Simulation summary

Task: estimate the LDA+U result for orthorhombic O₈Si₂SnTi (Imm2) (remark: doubtful: it includes the strain energy of another functional's geometry).
Answer: energy relative to the Immm ordering -5.909 meV/atom

Q: What does PBE give for orthorhombic Hf₃O₈Si (Cmmm) (Pmmm-ordered)?
A: The energy relative to the Immm ordering is -3.893 meV/atom.

Q: What does MACE-MPA-0+D3(BJ) (machine-learned potential) give for orthorhombic ordered Hf₀.₂₅Zr₀.₇₅O₂ (Pmmm)?
A: The energy relative to the Immm ordering is 1.435 meV/atom.

Task: estimate the PBEsol result for monoclinic S₂SeSn₃ (C2/m) (C2/m-ordered).
Answer: energy relative to the Immm ordering -2.083 meV/atom

Q: What does PW91 give for monoclinic N₃NbZr₂ (C2/m) (remark: doubtful: it includes the strain energy of another functional's geometry)?
A: The energy relative to the Immm ordering is -1.869 meV/atom.

Task: estimate the SevenNet-l3i5 (machine-learned potential) result for Sn3GeO8 (Cmmm).
Answer: energy relative to the Immm ordering -4.469 meV/atom

Task: estimate the revPBE result for monoclinic C₃Ta₂Zr (C2/c) (remark: doubtful: it includes the strain energy of another functional's geometry).
Answer: energy relative to the Immm ordering 0.168 meV/atom

Task: estimate the MACE-MPA-0 (machine-learned potential) result for monoclinic Mg₂O₃Zn (C2/m).
Answer: energy relative to the Immm ordering 0.144 meV/atom